Computed values

formula, symmetry, system, functional, remark, formation energy [eV]
NaNiO6I, "P312, no. 149", "neutral Va_{O}, 27-atom supercell, referenced to the pure elements", PBEsol, -, 1.8
LaNbO4, P2/c, "neutral Cu interstitial, 24-atom cell, from the pure elements", AM05, doubtful: it includes the strain energy of another functional's geometry, 3.5
In8P7As, Pmmm, "neutral P interstitial, 32-atom cell, from the pure elements", HSE06, doubtful: it includes the strain energy of another functional's geometry, 0.3
IrZnIn2 intermetallic, "P6_3/mmc, no. 194", "neutral Va_{In}, 32-atom supercell, referenced to the pure elements", AM05, doubtful: it includes the strain energy of another functional's geometry, 0.2
Nb3CN2, "P-6m2, no. 187", "neutral Va_{C}, 48-atom supercell, referenced to the pure elements", r²SCAN, -, 1.9
niobium molybdenum silicide (NbMo2Si6), "C222, no. 21", "neutral Nb_{Mo}, 36-atom supercell, referenced to the pure elements", r²SCAN, -, -0.3
SrPd2Bi2 intermetallic, "P-1, no. 2", "neutral Sr_{Bi} (4-fold site), 30-atom supercell, referenced to the pure elements", r²SCAN+rVV10+SOC, doubtful: it includes the strain energy of another functional's geometry, -0.5
Cd3ZnSSe3, Amm2, "neutral Se vacancy (next to 2 Cd and 2 Zn), 32-atom cell, from the pure elements", r²SCAN+D3(BJ)-ATM, -, 3.4
NpPd5Al2 intermetallic, "Fmmm, no. 69", "neutral Va_{Pd} (12-fold site), 32-atom supercell, referenced to the pure elements", r²SCAN, -, 1.7
indium gallium aluminum phosphide (In3Ga2Al3P8), "Pm, no. 6", "neutral P_{i}, 32-atom supercell, referenced to the pure elements", r²SCAN+D3(BJ)-ATM, -, 3.1
Ca2HfPt4Ga3 intermetallic, "P-4m2, no. 115", "neutral Va_{Pt} (site 2 of 3), 30-atom supercell, referenced to the pure elements", r²SCAN, -, 2.0
vanadium gallium boride (V5GaB2), "I4/mcm, no. 140", "neutral H_{i}, 32-atom supercell, referenced to the pure elements", PET-OMAD-S (machine-learned potential), -, -0.8